* hexagonal NbWAlC (P-6m2), neutral Al monovacancy (next to 6 Al and 6 Nb), 32-atom supercell: GGA-PBE mean density of states in a window of roughly ±0.4 eV centred on E_F 0.485 states/eV per atom
* tetragonal NbWAl6 (P4/mmm), neutral Nb-on-Al antisite (next to 8 Al, 2 Nb and 2 W), 32-atom supercell: GGA-PBEsol mean density of states in a window of roughly ±0.4 eV centred on E_F 0.407 states/eV per atom